1. Y5ZrRu6 (Immm): r²SCAN distance between the nearest zirconium and ruthenium atoms 2.82 angstrom, distance between the nearest yttrium and ruthenium atoms 2.87 angstrom
2. Sr2CaAmO6 (P21/c): r²SCAN net spin moment 0.30 μB per atom